First-principles data

Compound; Symmetry; Functional; Remark; Result
Mo2Co; I4/mcm; SCAN; -; DOS within ~0.2 eV of EF 0.967 states/eV per atom
SrCaO2; P-3m1; DFT-PBEsol; -; "c13 32.92 GPa; c33 271.9 GPa; c44 36.55 GPa; VRH Poisson's ratio 0.276; longitudinal acoustic velocity (polycrystalline average) 6.164 km/s; transverse elastic wave velocity in the polycrystal 3.428 km/s"
Cd5BeS3Se3; P3m1; PET-MAD-S 1.6 (machine-learned potential); -; compression modulus 57 GPa
YTiH6; Fm-3m; SevenNet-l3i5 (machine-learned potential); without LO-TO splitting; top zone-centre optical mode 2126 cm-1